Task: estimate the ωB97X-D3(BJ) result for the transition structure for gas-phase silyl-group transfer between CoCl2 and SiHCl3 to form Co(SiCl3)Cl and HCl (quartet path).
Answer: breaking Co–Cl bond length 2.41 Å, Mayer bond index of the breaking Co···Cl bond 0.48, breaking H–Si bond length 2.14 Å, Mayer bond index of the breaking H···Si bond 0.19, r(Co–Si) for the bond being formed 2.39 Å and forming-bond Co-Si Mayer BO 0.66